formula  space group  case  method  remark  result
indium phosphide (InP)  F-43m  in biaxial tension in (100), equal strains in the plane, free along its normal  r2SCAN  -  energy relative to the unstrained crystal at 0.8% in-plane biaxial strain 1.0 meV atom⁻¹; energy relative to the unstrained crystal at 2% in-plane biaxial strain 5.8 meV atom⁻¹; energy relative to the unstrained crystal at 4% in-plane biaxial strain 22.1 meV atom⁻¹; energy relative to the unstrained crystal at 6% in-plane biaxial strain 47.4 meV atom⁻¹; energy relative to the unstrained crystal at 8% in-plane biaxial strain 80.5 meV atom⁻¹; energy relative to the unstrained crystal at 10% in-plane biaxial strain 120.4 meV atom⁻¹
ruthenium–rhodium neutral-atom pair in isolation  -  lowest electronic state found, spin-unrestricted  scalar-relativistic r2SCAN  -  net number of unpaired electrons at 1.5 Å 1; net number of unpaired electrons at 1.6 Å 1; net number of unpaired electrons at 1.8 Å 3; net number of unpaired electrons at 2 Å 5
(2×1)-reconstructed Si(100) carrying one F on every dimer atom  -  etch step (*Si)SiF3 + HF(g) → *SiH + SiF4(g) (HF breaking the last Si-Si back bond; once the site has reacted with 2 F2), 1.18 nm² cell  ωB97M-V//r2SCAN+rVV10  not checked against measurements  adsorption energy before reaction (negative if bound) -0.27 eV; reaction energy from the separated reactants to the separated products -1.48 eV; energy change from the separated reactants to the products as adsorbed, desorption not included -1.87 eV; energy change on desorption of the gaseous product 0.39 eV
reaction Ru(cymene)(tmm)* → Ru(tmm)* + cymene* on Ru(0001)  -  cymene: p-cymene, tmm: trimethylenemethane  RPBE//rev-vdW-DF2  this method puts whole depositions too far uphill  reaction energy for separately adsorbed reactants and products -2.10 eV
Al3Sc  Pm-3m  P migration by the interstitial mechanism, under 1 bar each of PH3 and H2, as if the solution stayed dilute and no compound formed  r2SCAN + harmonic transition-state theory  not checked against measurements  base-10 logarithm of the permeability in atoms per meter per second at 100 °C -26.6; base-10 logarithm of the permeability in atoms per meter per second at 400 °C -4.4; base-10 logarithm of the permeability in atoms per meter per second at 800 °C 6.1
monoclinic HfO2(001) between Ti3AlC(001) electrodes  -  Al atom (bonded to 8 Ti at 2.79 to 3.01 Å and 1 Hf at 3.12 Å; in the electrode's outer plane) in a stack  r2SCAN  one small model of the interface; the stack's own moments are left out  topological (Bader) charge of Al in the ground state -1.07 e
Pd  Fm-3m  (111) intrinsic stacking fault  PBEsol on r2SCAN geometries  -  planar fault energy 167 mJ/m²
amorphous Ta2O5 with 4.7 OH per nm²  -  reaction O-[C5H13O2Si]* + Hf(NMe2)4 → O-Hf(NMe2)3* + [C5H13O2Si]NMe2 (Hf(NMe2)4 = tetrakis(dimethylamido)hafnium) at a full inhibitor layer of trimethoxy(propyl)silane (bound by Si(nPr)(OMe)3 + H* → SiC5H13O2* + CH4O; 1.6 per nm²), 1.27 nm² cell, gas at 10 Pa  transition-state theory on HSE06-D3(BJ)//r2SCAN+rVV10  not checked against measurements; an unconfirmed saddle; one patch of a glass that a learned potential made; other bonds change too; the separated products may be too high; the slab has a lower form; with estimated vibrations  log10 of the net rate per site in s⁻¹ at 150 °C, ignoring competing reactions -22.6; log10 of the net rate per site in s⁻¹ at 250 °C, ignoring competing reactions -19.6; log10 of the net rate per site in s⁻¹ at 350 °C, ignoring competing reactions -17.5
H/Ge(111)  -  reaction SnH4(g) + H* → SnH3* + H2(g) (exchange with a surface group; the two bonds swap partners) at a surface Ge atom, 1.25 nm² cell  transition-state theory on r2SCAN+rVV10  not checked against measurements  log10 of the rate in s⁻¹ per unoccupied site for gas-phase reactant at 1 Torr crossing the barrier at 300 °C -9.7; log10 of the rate in s⁻¹ per unoccupied site for gas-phase reactant at 1 Torr crossing the barrier at 400 °C -7.7; log10 of the rate in s⁻¹ per unoccupied site for gas-phase reactant at 1 Torr crossing the barrier at 500 °C -6.2
La,Ge-codoped polar orthorhombic (Pca2_1) HfO2 with La on 12.5% and Ge on 6.25% of the cation sites and compensating vacancies on 3.12% of the O sites  -  stress-free, one quasi-random Hf26La4Ge2O62 cell  HSE06  not checked against measurements; the polar phase is strongly distorted; uncertain, as one strain is very soft  Hill bulk modulus, B_H 151 GPa; shear modulus (Voigt–Reuss–Hill average) 41 GPa
aqueous cleavage of the Si-N bond of Si(OH)2-NH in the ring Si(OH)2NH(SiH2NH)3 (a cluster model of silicon nitride) by HF with H3O⁺  -  3 further explicit waters, etchant at 1 mol/L, its parts already together, associative path  PBE0-D3(BJ)/SMD//B3LYP-D4  this method missed its lab check; the change with temperature is unreliable; ωB97M-V's Si-N barriers are far below those from measured etch rates  log10 of the Eyring rate constant per bond (s⁻¹) at 80 °C and 1 M preassociated etchant 7.1
titanium aluminum nitride (Ti2AlN)  P63/mmc  Mo_{Al}  r2SCAN  not checked against measurements  dissolution energy of Mo with elemental bulk Mo and Al as reference states 1.29 eV
amorphous In-Ga-Zn oxide (In:Ga:Zn = 2:1:2)  -  Zn atom (bonded to 3 O; to 4 O without the defect; 2.59 Å from the defect) at an O vacancy holding two H (charge 0; as two H on metals; the missing O was bonded to 2 In and 2 Zn; nearest metals In at 2.2 Å, In at 2.2 Å, Zn at 2.6 Å, Zn at 3.1 Å and In at 3.7 Å)  r2SCAN  not checked against measurements; a learned potential made the glass; with the core hole its sign may differ  Zn 1s binding energy shift in the initial-state approximation, relative to the Zn mean in the pristine film 0.75 eV; Zn 1s binding energy shift without final-state effects, relative to the same atom in the absence of the defect 0.70 eV
reaction 1/2 [IrCl3]2(g) + 1/2 (CH3)2NNH2(g) → Ir(s) + HCN(g) + 3 HCl(g)  -  -  RPBE//rev-vdW-DF2  this method missed its lab check, putting depositions too far uphill  ΔE_el for the reaction -0.58 eV; reaction free energy at 200 °C with each gas at 1 bar -2.97 eV; reaction free energy at 300 °C with each gas at 1 bar -3.39 eV; reaction free energy at 400 °C with each gas at 1 bar -3.81 eV
chromium–osmium neutral-atom pair in isolation  -  lowest electronic state found, relative to the separate atoms  scalar-relativistic CCSD(T)  not checked against measurements; lacks spin-orbit coupling, which matters here; less sure, as one determinant describes the pair poorly  pair interaction energy at an interatomic distance of 1.4 Å 11.80 eV; pair interaction energy at an interatomic distance of 1.5 Å 5.276 eV; pair interaction energy at an interatomic distance of 1.6 Å 1.533 eV
gaseous NiO(OH)⁺  -  quintet, cation of: hydroxooxonickel  r2SCAN-D4//ωB97X-D3(BJ)  the triplet is spin-contaminated, so the true gap may differ much; a ground state's spin is unsure  ΔE(quintet → triplet) excluding zero-point energy 0.11 eV
hydroxylated monoclinic HfO2 (-111) facet with 2.3 terminal OH and 2.3 μ-OH groups per nm²  -  O atom (in HMoO3; bonded to H and Mo) of the adsorbed product of the step O-MoO2Cl* + H2O → O-MoO2(OH)* + HCl (earlier: MoO2Cl2 binds at O-H and loses Cl as HCl), coverage 0.76 per nm²  r2SCAN ΔSCF on r2SCAN+rVV10 geometries  its lab check passed, but had no case like this; the product may have lower forms  O 1s binding energy (referenced to the vacuum level of the adsorbate-free surface, calibrated to one measured line) 537.48 eV; O 1s core-level shift with respect to the substrate line 2.27 eV; O 1s XPS shift due to initial-state effects, measured from the substrate's own peak 1.39 eV; core-hole screening contribution to the O 1s BE shift relative to the substrate signal 0.88 eV
hydroxylated α-Al2O3(0001), with 15.3 bridging OH per nm²  -  Hf atom (in Cl3Hf; bonded to 3 Cl, and to 3 O of the surface) of the adsorbed product of the step O-H* + HfCl4 → O-HfCl3* + HCl, coverage 0.73 per nm²  r2SCAN ΔSCF on r2SCAN+rVV10 geometries  its lab check passed, but had no case like this; its calibration, in a metal, may not carry over; the product may have lower forms; less sure for a transition metal in a compound  Hf 4f7/2 binding energy (referenced to the vacuum level of the adsorbate-free surface, calibrated to one measured line) 21.09 eV
O interstitial in 5:1:3 (In:Ga:Zn) amorphous In-Ga-Zn oxide  -  at a site where it rests at charge 0 as a peroxide ion, with O bonded to Zn at 1.97 Å, In at 2.35 Å, and O bonded to In at 2.11 Å, In at 2.16 Å, Fermi level at the conduction band minimum, against ½O2  r2SCAN  a learned potential made the glass; not checked against measurements, and a related check on crystals missed; a single hole may be bound too weakly; one site in one model  energy required to form the defect in charge state -1 0.44 eV
O3 adsorbed on fluorinated bixbyite Y2O3(111), with 3.1 bridging F per nm²  -  coverage 0.52 per nm², intact  RPBE-D3//r2SCAN+rVV10  not checked against measurements; the gap nearly closes, so it's sensitive to the cell and method  adsorption energy, negative when adsorption is favourable -0.75 eV
H⁻ production by DEA to gas-phase TaHF with TaF as the neutral fragment  -  -  r2SCAN-D4//ωB97X-D3(BJ)  not checked against measurements; a ground state's spin is unsure  reaction threshold energy from thermochemistry at 0 K 2.43 eV
gaseous FeCl(CO)3  -  name: tricarbonylchloroiron  ωB97X-D3(BJ)  a ground state's spin is unsure  Fe–Cl separation 2.227 Å; shortest central atom–ligand distance d(Fe–C) 1.792 Å; longest center-to-ligand Fe–C distance 1.871 Å; minimum C-Fe-C angle 94 °; widest C–Fe–C angle 173 °; C-Fe-Cl bond angle (min.) 86 °
zeta′-SnAu5  -  r2SCAN structure  r2SCAN + Boltzmann transport with a constant relaxation time  this method missed its lab check on Hall coefficients for a constant mean free path; the mean Hall coefficient's sign depends on the scattering that is assumed  low-field Hall coefficient R_0 for H ∥ a at T = 295 K -0.898 ×10⁻¹⁰ m³/C; ordinary weak-field Hall coefficient at 295 K with the field along the c axis (negative for electron-like carriers) 0.226 ×10⁻¹⁰ m³/C; orientationally averaged weak-field ordinary Hall coefficient at 295 K -0.523 ×10⁻¹⁰ m³/C
gas-phase reaction Ru(C6H6) + Si(OH)(NH2)3 → RuH(OSi(NH2)3)(C6H6)  -  second reactant: a molecular model of a silanol on nitride; surface modeled: silicon nitride  transition-state theory with Eckart tunneling on ωB97M-V//ωB97X-D3(BJ) (ωB97X-V for some structures)  not checked against measurements; another of the model's groups binds in the highest saddle, which may lie too low; needs a change of spin, so may be far slower; overstated, as the saddle lies below the reactants  log10 of the per-collision reaction probability for the singlet pathway at 100 °C in the high-pressure limit 0.0; log10 of the per-collision reaction probability for the singlet pathway at 200 °C in the high-pressure limit -0.2; log10 of the per-collision reaction probability for the singlet pathway at 300 °C in the high-pressure limit -1.1; log10 of the per-collision reaction probability for the singlet pathway at 400 °C in the high-pressure limit -2.0
Co(CO)2(NO)⁻ + NH3⁺ ion-pair channel of gas-phase Co(CO)2(NO)(NH3) under electron impact  -  -  ωB97M-V//ωB97X-D3(BJ)  not checked against measurements; spin-contaminated  reaction threshold energy from thermochemistry at 0 K 9.48 eV
trimethylchlorosilane (TMCS) on a bare (100)-oriented TiN substrate  -  coverage 0.86 per nm², reacted: split into SiC3H9 (on N and Ti) and Cl (on Ti), 1 Si-Cl bond opened  rev-vdW-DF2  the same calculation in r2SCAN+rVV10 missed its lab check; other products may be lower  E_ads for reactive adsorption from the gas phase (negative if exothermic) -1.12 eV
Ir5Mg2GeB2  P4/mbm  r2SCAN structure  HSE06  -  resistivity–mean free path product for transport along a, constant-λ approximation 39.4 ×10⁻¹⁶ Ω m²; ρλ along the c axis at constant λ 16.8 ×10⁻¹⁶ Ω m²; resistivity times electron mean free path (same λ for all states, from the directional mean of the conductivity) 27.2 ×10⁻¹⁶ Ω m²
non-crystalline Al2SiO5  -  reaction Si-O + H2O → Si-OH + H-O of one molecule with one Si-O bond, at one 1.61 Å bond picked for a low product, with the attacked Si bonded to 4 O, and the leaving O to 1 Si and 1 Al at an angle of 113° to the bond  r2SCAN on r2SCAN+rVV10 geometries  barely checked against measurements; a learned potential made the glass; other bonds change too; probably about 0.2 eV too low, to judge by coupled cluster on molecules; the search is unsure in glasses with a metal; the highest of 2 saddles; a higher saddle may lie on the way  TS energy (relative to the isolated molecule and bare glass) 0.50 eV
clean GaN(10-10), strained by +3.0% in its plane  -  neutral In atom on Ga's site, 1.40 nm² cell  HSE06-D3(BJ)//r2SCAN+rVV10  r2SCAN+rVV10 missed its lab check  segregation energy from the sixth atomic layer to the top atomic layer, negative if favourable -0.11 eV; E_seg (layer 6 → layer 2), negative if favorable 0.02 eV; 6th-to-3rd-layer segregation energy, negative when segregation is favoured -0.12 eV; E_seg(6→4), negative = favourable -0.01 eV
β-Ga2O3 (C2/m) containing W_Ga defects at 9.5×10²⁰ cm⁻³ (2.5% of all Ga sites)  -  periodic array of neutral dopants, site beside 6 O, at the undoped r2SCAN lattice  r2SCAN  not checked against measurements  direction-averaged linear strain of the lattice at zero stress 0.261 %; lattice strain along a if the cell were freed 0.263 %; lattice strain along b if the cell were freed 0.357 %; lattice strain normal to a and b if the cell were freed 0.162 %; (Δa/a)/N_dopant 2.74 Å³; theoretical strain-induced band-gap shift (dopant lattice strain only) -0.060 eV
near-interface V_O, SiO2 on the polar faces of GaN  -  4.4 Å into the amorphous SiO2 from interface 1, the Ga face, (0001), of GaN against SiO2, at a site bonded to 2 Si  r2SCAN  one site in one model; a metastable level in HSE06; a nearby site is lower; a lower state of another sort isn't counted; the same calculation in HSE06 missed its lab check  E(+1/0) − E_V, with E_V of GaN 0.82 eV
single N-for-O substitution in a low-density model of amorphous InGaZnO4 at 5.24 g/cm³  -  at an O site originally bonded to Ga at 1.82 Å, In at 2.15 Å, In at 2.19 Å  HSE06  a learned potential made the glass; not checked against measurements, and a related check on crystals missed; a single hole may be bound too weakly; one site in one model  (1+/0) CTL below the CBM 1.41 eV; (0/1-) CTL below the CBM 0.42 eV; (1+/0) CTL above the VBM 1.14 eV; (0/1-) CTL above the VBM 2.13 eV